r2SCAN gives Yb2MgF6 (P21/c) a shear modulus of 36 GPa and a tensile modulus of 91 GPa.
PBE gives NaCuAs (P63/mmc) (wavelength: 1550, thickness: 10) a minimum ħω_p over polarizations of 2.48 eV, a photon-energy span of the optically clear window above the lowest-lying plasmon mode of 0.20 eV, an optical reflectivity at a wavelength of 1550 nm of 74 %, a plasmonic quality factor −ε_1/ε_2 at 1550 nm of 1.14, a L* value of 64 and a red–green coordinate a* of 44.
r2SCAN predicts that Mn3Mg2Se3S2 (I4/mmm, No. 139) has a maximum local magnetic moment of 4.36 μB, a magnetization of 0.00 T and a magnetic energy difference ΔE = E_other − E_FM (lowest-energy other order) of -81 meV per magnetic atom.
r2SCAN predicts that ZrVO7P (P-3, No. 147) has a calculated direct band gap of 2.63 eV.